Sc2NiAl4Si2 (I4/mmm) by DFT-r2SCAN → real part of the dielectric constant at a wavelength of 633 nm 5.6, imaginary dielectric function ε2(633 nm) 18